{"compound": "monoclinic Tl₂HSeBr", "space_group": "#11", "method": "MACE-MPA-0 (machine-learned potential)", "remark": "doubtful: it relaxed to a cell whose proportions differ from the given one's by over 8%", "formation energy [eV per atom]": -0.5}
{"compound": "BaAu2SiO3Se", "space_group": "P1", "method": "PBEsol", "formation energy [eV per atom]": -1.5}
{"compound": "rhombohedral Ga₂In₂SSe₃", "space_group": "#160", "method": "BEEF-vdW", "formation energy [eV per atom]": -0.5}
{"compound": "tetragonal Mo₂W₅Ta", "space_group": "#139", "method": "SCAN+rVV10", "formation energy [eV per atom]": -0.1}
{"compound": "trigonal TiBaAs₂O₈", "space_group": "#147", "method": "HSE06", "formation energy [eV per atom]": -2.2}
{"compound": "orthorhombic Al₃CuNiRu", "space_group": "#38", "method": "r2SCAN+rVV10", "formation energy [eV per atom]": -0.4}
{"compound": "Si2CGe", "space_group": "R3m", "method": "HSE06", "formation energy [eV per atom]": 0.4}
{"compound": "cubic SnNd₃N", "space_group": "#221", "method": "PBEsol", "formation energy [eV per atom]": -1.1}
{"compound": "tetragonal hafnium diantimonide", "space_group": "#129", "method": "TPSS", "formation energy [eV per atom]": -0.4}
{"compound": "Ti3Co", "space_group": "Immm", "method": "HSE06", "formation energy [eV per atom]": 0.0}
{"compound": "triclinic Zn₄MgTe₂Se₃", "space_group": "#1", "method": "vdW-DF3-opt2", "remark": "doubtful: it includes the strain energy of another functional's geometry", "formation energy [eV per atom]": -0.6}
{"compound": "tetragonal PbMgSi₂Sb₄", "space_group": "#82", "method": "PBEsol", "formation energy [eV per atom]": 0.1}
{"compound": "monoclinic Cu₂RbCs₃AsP", "space_group": "#6", "method": "PBEsol", "formation energy [eV per atom]": -0.3}
{"compound": "tetragonal GaAl₄", "space_group": "#87", "method": "HSE06", "formation energy [eV per atom]": 0.0}
{"compound": "Al3Ge", "space_group": "Pm-3m", "method": "r2SCAN", "formation energy [eV per atom]": 0.2}
{"compound": "orthorhombic Rh₂MgCa₂", "space_group": "#71", "method": "HSE06", "formation energy [eV per atom]": -0.5}